Q: What does LAK on r2SCAN geometries give for an In atom (bonded to 6 O at 2.06 to 2.38 Å) in amorphous In-Ga-Zn-O (In:Ga:Zn = 2:1:2) (non-defective cell, melt-quench realization 1) (remark: such values missed their lab check, which had only other elements; a learned potential made the glass)?
A: The ¹¹⁵In C_Q is -277 MHz.

Q: What does DFT-r2SCAN give for the (031) twin boundary in the C54 phase of TiSi2 (axes labelled so that a < b < c) (remark: not checked against measurements)?
A: The GB energy is 0.749 J/m^2 and the excess volume per unit interface area is 0.03 Å.